Calculated properties

## monoclinic Rb2KTlBr4 in P2/m, monoclinic, neutral antisite thallium on the potassium sublattice, 32-atom supercell
DD-r2SCANH results
calculated widest gap near the Fermi level: 6.172 eV
calculated gap between filled and empty levels: 6.172 eV

## stannite CZGS
BEEF-vdW results
remark: doubtful
calculated widest gap near the Fermi level: 0.387 eV
expt.: band gap = 2.25 eV (stannite, 300 K, direct)